DFT results

B3LYP-D4/C-PCM predicts that the intermediate in the aqueous cleavage of the Ga-O bond of Ga(OH)2(H2O)-OSn(OH)3 (a cluster model of an oxide of In, Ga, Zn or Sn, such as IGZO or ITO) by F⁻ (3 further explicit waters, etchant at 1 mol/L, a path on which the metal first binds the new group; at this point: with the bond whole and a new group other than water on the metal) has a Ga-O distance (bond to the leaving group) of 1.939 Å, a Ga-F distance (new bond) of 1.921 Å and an angle between the new bond and the bond to the leaving group of 90 degrees.